## pyrite-type silicon diphosphide
r²SCAN results
reflectance (450 nm): 51 %
reflectance (550 nm): 48 %
reflectance (633 nm): 48 %
reflectance (650 nm): 48 %

## TiFe3Si2 (P-3m1)
r²SCAN results
energy above hull: 7 meV/atom
cohesive energy: 5.11 eV/atom
density: 6.91 g/cm³

## Al₄F₃HO₉Si₂ (Pc)
r²SCAN results
volume: 9.1 Å³/atom

## Rh₂SnZn (P4/mmm)
r²SCAN results
states at the Fermi level: 0.30 per eV per atom

## C₁₄H₈Cl₂CuO₄ (P2₁/c)
r²SCAN+rVV10 results
net moment: 0.00 μB/atom

## half-Heusler titanium nickel tin (F4̄3m)
HSE results
calculated band gap: 0.60 eV

## Br₆Cs₂GePb (Fm3̄m)
HSE results
calculated band gap: 1.49 eV

## H₂HfS (R3m)
r²SCAN results
field gradient Vzz (Hf): 1.52 ×10²¹ V/m²
field gradient's asymmetry (Hf): 0.00
quadrupole coupling size (Hf): 124 MHz
highest NQR line (Hf): 26.5 MHz
field gradient Vzz (S): 3.02 ×10²¹ V/m²
field gradient's asymmetry (S): 0.00